Simulation summary

Calculations on trigonal BaSrCdAs2 [P3m1] with DFT-PBEsol yield a theoretical energy gap of 0.00 eV. Calculations on InAlO3 [R-3c] with DFT (r2SCAN) yield an electron band mass of 0.31 m₀. Calculations on cubic Co2FeMg [Fm-3m] with DFT-PBE yield a density of 6.705 g/cc, a mean NN distance of 2.516 Å, a unit-cell edge length a of 5.811 Å and a mean distance between the magnesium site and the 8 closest atoms of 2.516 Å. Calculations on RbNaHI [P4mm] (+2% uniaxial strain along [001]) with DFT (r2SCAN) yield a theoretical energy gap of 3.80 eV. Calculations on tetragonal Fe7PtMnNi5 [P4mm] with DFT-PBEsol (remark: doubtful) yield a cell volume per atom of 11.2 A^3/atom. With PBEsol+SOC, we obtain for hcp La [P63/mmc] (remark: doubtful) a density of states N(E) averaged over approximately EF ± 0.2 eV of 1.821 states/eV per atom. Calculations on monoclinic NaAgGeS3 [P21] with PBE+D3(BJ) yield a formation energy per atom of -0.60 eV atom⁻¹. Calculations on AlB7P8 [Fmm2] with r2SCAN+D3(BJ) yield a formation energy per atom of 0.05 eV atom⁻¹. Calculations on Nb3Mn8Si [P3m1] with DFT-PBE yield a total magnetic moment per atom of 0.14 μB/atom. With DFT-PBE, we obtain for Cr2SbBi [P-6m2] a total magnetic moment per atom of 1.49 μB/atom. Calculations on an ultrathin sheet of ordered GaSe0.5S0.5 with PBE+D3 yield a theoretical energy gap of 2.05 eV. With DFT-PBE, we obtain for niningerite (magnesium monosulfide) (sheared by +3.6% between the [001] and [110] axes) a theoretical energy gap of 2.57 eV. Calculations on tetragonal LiAuSb [P4/nmm] (biaxially strained by -3% in the (100) plane) with DFT (r2SCAN) yield a unit cell dimension c of 5.972 Å, a density of 8.378 g/cc, a mean NN distance of 2.742 Å, a shortest Li–neighbor distance in the first coordination shell of 2.750 Å, a maximum distance from Li to its first-shell neighbors of 3.293 Å and a perpendicular strain ε⊥ along the (100) normal of 2.266 %. With PET-OMAD-S (machine-learned potential), we obtain for orthorhombic ordered Ge0.5Si0.5O2 [Cmmm] (-1.6% axial strain in the [100] direction) a cell volume per atom of 8.5 A^3/atom. Calculations on hexagonal HfMoN2 [P-6m2] with vdW-DF-cx yield a Debye characteristic temperature from elastic data of 508.9 K. With MACE-MPA-0 (machine-learned potential), we obtain for orthorhombic AlB2N3 [Imm2] a cell volume per atom of 7.3 A^3/atom. Calculations on tetragonal hafnium(IV) oxide (HfO2) [P42/nmc] (under uniaxial strain of +1.6% in the [100] direction, other dimensions fixed) with vdW-DF2 yield a ΔE vs. the undeformed cell of 2.882 meV atom⁻¹ and a σ_uniaxial (tensile > 0) of 4.954 GPa. With DFT-PBE, we obtain for Zr2SbAs3S12 [Pm] a formation energy per atom of -0.44 eV atom⁻¹. With AIREBO (force field), we obtain for a sheet of C (+2% uniaxial strain in its plane, at right angles to a shortest lattice vector, other dimensions held) a min. optical phonon freq. at Γ (imag. as negative) of 519.0 cm^-1. With DFT-PBEsol, we obtain for NiPt [P-6m2] (+1.2% uniaxial strain along [0001]) (remark: doubtful) a ΔE vs. the undeformed cell of 1.527 meV atom⁻¹. Calculations on rhombohedral Ti2Ni2AlSb [R3m] ((0001) in-plane biaxial strain of +1.6%, no out-of-plane cell relaxation) with DFT-PBEsol yield an electron band mass of 0.86 m₀. Calculations on tetragonal CaMnFeP2 [I-4m2] with SevenNet-0 (machine-learned potential) yield a C44 of 49.80 GPa. Calculations on tetragonal Mn4CoNi5 [P4/mmm] with DFT-PBE yield a density of 7.802 g/cc, a mean NN distance of 2.506 Å, a unit-cell edge length a of 2.830 Å, a unit cell dimension c of 15.21 Å and a mean distance between the cobalt site and the 12 closest atoms of 2.582 Å. With MACE-MPA-0 (machine-learned potential), we obtain for trigonal Pb3Ge2Sn [P3m1] (remark: doubtful: it relaxed to a cell whose proportions differ from the given one's by over 8%) a cell volume per atom of 34.3 A^3/atom. Calculations on orthorhombic Ag3Cl2Br [Immm] with revPBE yield a min. optical phonon freq. at Γ (imag. as negative) of 29.21 cm^-1. Calculations on H12CuSiN2O6 [P-1] with hybrid DFT (HSE06) yield a total magnetic moment per atom of 0.05 μB/atom. With r2SCAN+rVV10, we obtain for trigonal Cu2GaAlO4 [P-3m1] a C33 of 570.9 GPa, a C44 of 35.76 GPa, a Hill-averaged Poisson ratio of 0.319, a longitudinal sound velocity vl (polycrystalline) of 7.045 km/s, a speed of sound (shear waves, polycrystal) of 3.633 km/s and a Debye characteristic temperature from elastic data of 556.6 K. With GW (G0W0 from PBE), we obtain for tetragonal ordered CsBr0.5I0.5 [P4/mmm] (biaxially strained by -1.5% in the (001) plane) a theoretical direct gap Eg,dir of 5.840 eV. Calculations on AlBAs2 [R3m] with PET-MAD-S 1.6 (machine-learned potential) yield a cell volume per atom of 18.2 A^3/atom. Calculations on hexagonal gallium mononitride (GaN) [P63/mmc] (external pressure of 1.5 GPa) with DFT (LDA) yield a theoretical energy gap of 1.61 eV. Measurements on GaN (P63mc) at ambient pressure find a band gap of 3.3 eV (0 K, direct). With DFT-PBEsol, we obtain for monoclinic Mg5HgSTe2Se3 [Cm] (biaxially strained by +1.2% in the (100) plane) a maximum distance from S to its first-shell neighbors of 2.526 Å and a perpendicular strain ε⊥ along the (100) normal of -1.420 %. With DFT-PBE, we obtain for tetragonal ordered Zr0.5Ti0.5N [P4/mmm] (external pressure of 6 GPa) a min. optical phonon freq. at Γ (imag. as negative) of 222.9 cm^-1.